Calculated properties

We ran PBE0-D3(BJ)//ωB97X-D3(BJ) on dissociative electron attachment to gas-phase CFBr$_{2}$I yielding CFBr$_{2}$⁻ + I (remark: not checked against measurements) and found that its thermodynamic threshold (T = 0 K) is -0.39 eV.

When a H interstitial defect (H$_\text{i}$) in Si (charge 0, spin 1/2, about D3d symmetry, nucleus: Si with 4 Si at 2.36 Å, 6.68 Å from the atom with the most spin, mean of 6 alike) is calculated with r2SCAN on HSE06 geometries (remark: this charge is never the stable one; probably depends on the cell's size), the Voronoi atomic spin population ρ is 0.001 electrons.

When the reaction Co(acac)* + H* → Co* + Hacac* on Co(0001) (Hacac: acetylacetone (enol), acac: acetylacetonate) is calculated with rev-vdW-DF2 (remark: this method missed its lab check; only an estimate, as no saddle converged), the barrier height from the separately adsorbed reactants is 1.34 eV.

We ran LAK on r2SCAN geometries on heavily bismuth-doped SiGe (F-43m, 1.5×10²¹ dopant atoms/cm³ on 6.25% of the silicon sites) (atomically ordered alloy, neutral dopants on a regular lattice, r2SCAN cell of the dopant-free crystal, SOC off) (remark: not checked against measurements) and found that its theoretical host E$_{g}$ without dopants is 1.112 eV.

We ran HSE06 on an Ir interstitial defect (Ir$_\text{i}$) in quartz (SiO$_{2}$) (No. 154) (μ$_{tot}$(q = -1) = 0 μB, μ$_{tot}$(q = -2) = 1 μB, q = -2 in a metastable atomic configuration) (remark: from an extrapolated curve; such values missed their lab check) and found that its lattice relaxation energy in charge state -2, starting from the relaxed structure of charge state -1 is 2.73 eV.

We ran HSE06 on a Gd-for-Y substitution (Gd$_\text{Y}$) in trigonal YOF (chemical potentials referenced to the elemental phases) (remark: a hybrid suits this metal reservoir poorly; the guest's 4f shell is frozen; not checked against measurements) and found that its formation energy with the Fermi level at midgap is 0.27 eV, its lowest-formation-energy charge state at midgap is 0.00 e, its formation energy (charge 0, Fermi level at VBM) is 0.27 eV, its formation energy (charge -1, Fermi level at VBM) is 6.53 eV and its formation energy (charge -2, Fermi level at VBM) is 12.85 eV.

We ran DD-PBE0 on fluorine interstitial (F_i) in a-In-Ga-Zn-O with In:Ga:Zn = 1:2:1 (at a site where it rests at charge -1 as a fluoride ion, with F bonded to Ga at 1.91 Å, Fermi level at the conduction band minimum, against ½F2) (remark: a learned potential made the glass; not checked against measurements; one site in one model) and found that its formation energy of the defect in the -1 charge state is -3.68 eV.

We ran scalar-relativistic CCSD(T) on a pair of neutral Be and Tc atoms in vacuum (lowest potential curve found, separated-atom asymptote set to zero) (remark: not checked against measurements) and found that its V(r = 0.8 Å) is 81.72 eV, its V(r = 0.9 Å) is 49.80 eV, its V(r = 1 Å) is 30.71 eV, its V(r = 1.1 Å) is 19.24 eV, its V(r = 1.2 Å) is 11.90 eV and its V(r = 1.3 Å) is 7.382 eV.

When an O atom (neighbours Ga at 1.87 Å (which has 4 O), In at 2.15 Å (4 O), In at 2.15 Å (5 O); 2.56 Å from the defect) at an O vacancy holding two H (charge 0; as two H on metals; the missing O was bonded to 2 In, 1 Ga and 1 Zn; nearest metals Ga at 1.8 Å, In at 2.2 Å, In at 2.3 Å, Zn at 2.3 Å and In at 3.6 Å) in amorphous InGaZnO$_{4}$ quenched at 270 K/ps is calculated with LAK ΔSCF on r2SCAN geometries (remark: not checked against measurements; a learned potential made the glass), the O 1s binding energy relative to the average for oxygen in the defect-free film is 0.49 eV.

We ran transition-state theory on PBEsol with r2SCAN+rVV10's prefactor on a single Ir adatom at a B-type step on Ir(111) with Ti in every other edge site (remark: the same calculation in r2SCAN+rVV10 missed its lab check on barriers; the adatom is metastable, as it's lower once it enters or rearranges the surface; the added element's arrangement is assumed; the prefactor is assumed, and may be tenfold off; only a scale, as the barrier is under 3 kT) and found that its rate constant k(25 °C) per path for descent of the step by the exchange mechanism is 1.6e+11 s⁻¹, its rate constant k(100 °C) per path for descent of the step by the exchange mechanism is 2.9e+11 s⁻¹, its rate constant k(250 °C) per path for descent of the step by the exchange mechanism is 5.4e+11 s⁻¹ and its rate constant k(400 °C) per path for descent of the step by the exchange mechanism is 7.6e+11 s⁻¹.

When the reaction Cu(CH3N(CH3)CH2C(CH3)O)(dmap)* → Cu(dmap)* + CH3N(CH3)CH2C(CH3)O* on Cu(111) (dmap: 1-dimethylamino-2-propoxide) is calculated with RPBE//rev-vdW-DF2 (remark: no saddle was found on the path), the top of the proposed energy profile, referenced to the adsorbed reactant is 0.37 eV.

We ran HSE06 on a Ru interstitial defect (Ru$_\text{i}$) in monoclinic HfO$_{2}$ (No. 14) (charge -1, spin 1/2, about C1 symmetry, nucleus: O with 3 Hf at 2.06 to 2.14 Å, 2.83 Å from the atom with the most spin) (remark: this charge is never the stable one) and found that its atomic p spin population ρ$_{p}$ (PAW sphere) is 0.015 electrons.

When the product complex of the gas-phase ligand exchange IrF6 + AlCl3 → IrClF5 + AlCl2F (quartet) is calculated with ωB97X-D3(BJ), the relative entropy at 298 K and 1 bar (vs. separated reactants) is -139.4 J/(mol K), the F···Al separation in the shorter of the additional bonds joining the reactants is 1.81 Å, the F-Al Mayer bond index for the shorter of the additional bonds between the reactant fragments is 0.66, the d(F–Al) of the longer extra bond linking the two reactants is 1.86 Å, the F-Al Mayer bond index for the longer of the additional bonds between the reactant fragments is 0.60 and the bond length d_F–Cl of the additional bond between the two reacting species is 4.02 Å.

When dissociative ionization of gaseous Sn(SH) to Sn + SH⁺ + 2 e⁻ by electron impact is calculated with CCSD(T)//ωB97X-D3(BJ) (remark: not checked against measurements; an atom's spin-orbit lowering may be too small), the thermodynamic threshold (T = 0 K) is 13.28 eV.

We ran rev-vdW-DF2 on Cd single atom + V_S(top) + V_S(bottom), same column, in free-standing 1H-TaS$_{2}$ monolayer (initial adsorption site, periodic layer of 46 atoms per supercell) and found that its vacuum level on the atom's side minus Fermi level is 5.54 eV.

We ran r2SCAN+rVV10 on a C atom (bonded to H and 2 C) of intact adsorbed pyrrole on pristine C54 TiSi$_{2}$(001) (adsorption density 0.64 nm⁻²) (remark: the thin slab distorts; the surface is metastable, as it has a lower form) and found that its internuclear distance of the carbon-hydrogen bond is 1.08 Å, its minimum C–C bond length is 1.34 Å, its maximum C–C bond length is 1.49 Å and its z − z(top heavy atom of the adsorbate-free surface) is 2.9 Å.

We ran r2SCAN on Al-substituted polar orthorhombic ZrO$_{2}$ with Al on 6.25% of cation sites and 1.56% of the O sites vacant to compensate it (lattice-matched to the polar phase's (001) plane under -3% biaxial strain, own minimum-energy orientation, cation disorder from a single Zr$_{30}$Al$_{2}$O$_{63}$ SQS) (remark: not checked against measurements) and found that its shortest cell edge in the pseudocubic setting is 4.903 Å, its intermediate pseudo-cubic cell parameter is 5.118 Å and its maximum pseudocubic lattice parameter is 5.332 Å.

When an F atom (in F5W; bonded to W; accepting an H bond from O; one of 4 alike) of the adsorbed product of the step O-H* + WF6 → O-WF5* + HF on hydroxylated α-Al2O3(0001), with 15.3 bridging OH per nm² (coverage 0.73 per nm²) is calculated with r2SCAN+rVV10 (remark: the product may have lower forms), the internuclear distance of the fluorine-tungsten bond is 1.88 Å, the H···acceptor distance of the hydrogen bond accepted from O is 1.92 Å and the z − z(top heavy atom of the adsorbate-free surface) is 2.5 Å.

When the third intermediate in the aqueous cleavage of the Si-O bond of SiF3-OSi(OH)3 (a cluster model of SiO2) by H3PO4 with H3O⁺ (3 further explicit waters, etchant at 1 mol/L, its parts already together, associative path; at this point: adduct) is calculated with B3LYP-D4/C-PCM, the interatomic distance r(Si-O) for the bond to the departing group is 1.936 Å.

When near-interfacial V_O defect with one H atom added, a-HfO$_{2}$ on a-InGa$_{3}$Zn$_{2}$O$_{8}$ (5.8 Å deep in a-HfO$_{2}$, measured from interface 1) is calculated with HISS (remark: one site in one model; shallow levels aren't counted; the passivant doesn't stay bonded at the defect), the lowest-formation-energy charge state across the whole amorphous InGa$_{3}$Zn$_{2}$O$_{8}$ band gap is 3 e.

When the aqueous oxidation of the Ge-Ge bond of GeH(GeH3)(OH)-GeH3 (a cluster model of germanium) by H2O2 (3 further explicit waters, etchant at 1 mol/L, multistep oxidation) is calculated with ωB97M-V/SMD//B3LYP-D4 (remark: this method missed its lab check), the ΔG of the reactant complex vs. separated reactants (25 °C) is 21.3 kJ/mol, the free energy of activation from the separated reactants to the first transition state at 25 °C (Ge–O bond formation with 2 hydrogen transfers) is 107.6 kJ/mol, the G(adduct intermediate) − G(separated reactants) at 25 °C is 99.4 kJ/mol, the relative Gibbs energy of TS2 at 25 °C (forming Ge–O, breaking Ge–Ge and O–O, separated reactants = 0) is 150.3 kJ/mol and the relative Gibbs energy of the post-reaction complex (25 °C, separated reactants as zero) is -356.4 kJ/mol.

We ran RPBE//rev-vdW-DF2 on CH$_{3}$C adlayer on the Al/Ir-terminated IrAl(110) surface (surface cell area 1.02 nm²) (remark: not checked against measurements; at best metastable in rev-vdW-DF2; a forced packing, past saturation; lies above a mixture of thinner and denser layers in rev-vdW-DF2) and found that its E$_{form}$ per adsorbate (mean, 10.8 nm⁻², reference states CH$_{4}$(g), H$_{2}$(g)) is 3.86 eV.

We ran optB88-vdW//rev-vdW-DF2 on the reaction RhCp(CO)2(g) + 5/4 O2(g) → Rh(s) + 3/4 CpH(g) + CO2(g) + 9/4 CO(g) + 1/4 H2O(g) (remark: this method missed its lab check, putting depositions too far uphill) and found that its ΔE$_{el}$ for the reaction is -3.66 eV, its Gibbs reaction energy at 200 °C, all gases at 1 bar each is -5.08 eV, its Gibbs reaction energy at 300 °C, all gases at 1 bar each is -5.36 eV and its Gibbs reaction energy at 400 °C, all gases at 1 bar each is -5.63 eV.

When B at the coincidence-site interface formed by joining Cu(111) to Ru(0001) (one solute per 0.72 nm² of interface, lattice-matched at 13:12 surface cells with a 16.1° twist, mismatch strain of -2.7% and -2.7% taken up by Ru) is calculated with r2SCAN (remark: not checked against measurements; an idealized interface, with no sites tried inside the Ru; the conductor would break within itself first), the surface segregation energy of an interstitial solute from bulk Cu onto the Cu fracture surface (< 0 when bound) is -0.33 eV.

When the band of the antisymmetric deformation of CH3 bonded to Si (6 modes per cell) at the reacting site after the step O-H* + SiMe3(NMe2) → O-SiMe3* + HNMe2 on (0001) facet of hexagonal wurtzite ZnO hydroxylated to 5.6 bridging OH sites per nm² (cell area 1.1 nm²) is calculated with PBEsol (remark: not checked against measurements; the slab has an unscreened polarization field; the product may have lower forms), the out-of-plane IR intensity per cell is 6.2 km/mol.

When polar orthorhombic (Pca21) Hf0.5Zr0.5O2 with La on 3.12% of the cation sites, Al on 3.12% of the cation sites and compensating vacancies on 1.56% of the O sites (stress-free, one quasi-random Hf15Zr15LaAlO63 cell) is calculated with HSE06 (remark: not checked against measurements), the theoretical band gap (counting any defect levels) is 5.09 eV.

We ran ωB97M-V/SMD//B3LYP-D4 with no outer waters on aqueous [In(NH2OH)2(H2O)4]³⁺ (octahedral, singlet, ligand bound by 2 O on N, protonated at amine N ×2; ligand, in any protonation state: hydroxylamine) and found that its partial charge on In from IAO population analysis is 1.67 e, its average IAO charge per NH$_{2}$OH ligand is 0.28 e, its average intrinsic atomic orbital (IAO) charge per coordinated water molecule is 0.19 e and its charge of the most positive hydrogen atom in the intrinsic atomic orbital basis is 0.448 e.

When the etch step *RuO + *Cl → RuOCl(g) (the Ru is an adatom, and takes Cl from the terrace) on Ru(0001) whose terrace holds 6.0 Cl atoms per nm² (1.01 nm² surface cell) is calculated with rev-vdW-DF2//r2SCAN+rVV10 (remark: not checked against measurements; other bonds change too; the product is barely a minimum), the energy of reaction to the adsorbed products, desorption energy not included is -0.02 eV.

We ran BEEF-vdW on rescaled rev-vdW-DF2 geometries on copper incorporated at one Si lattice site 3.1 Å beneath the PtSi(011) surface (Si-terminated) (lattice constants ordered b < a < c) (remark: the same calculation in rev-vdW-DF2 missed its lab check on pure metals) and found that its substitution energy of Cu for Si relative to bulk Cu and bulk Si is 0.57 eV and its segregation energy relative to the equivalent site 5.1 Å below the surface (negative if this site is favored) is 0.13 eV.

We ran r2SCAN on Si migration by the vacancy mechanism in WC (P-6m2) (on C's site, paired with a vacancy of C) (remark: not checked against measurements) and found that its E$_{b}$(solute–vacancy), with E$_{b}$ > 0 for attraction is 0.21 eV.

When a 5-atom Ti cluster on bare MgO(100) (lowest heaped or upright form) is calculated with r2SCAN+rVV10, the min. d(Ti–Ti), intracluster is 2.39 Å, the d$_{min}$(O_surf) is 2.02 Å, the Q$_{Bader}$ of the cluster is 0.11 e, the m$_{s}$ of the cluster (Hirshfeld, net) is 4.1 μ_B and the adhesion energy of the cluster to the support, without cluster relaxation energy (positive = attractive) is 5.22 eV.

We ran ωB97X-D3(BJ) on gaseous TaCl(OH) (name: chloro(hydroxo)tantalum) (remark: a ground state's spin is unsure) and found that its zero point energy (ZPE) is 0.374 eV, its lowest normal-mode frequency (harmonic) is 34 1/cm and its maximum harmonic vibrational wavenumber is 4008 1/cm.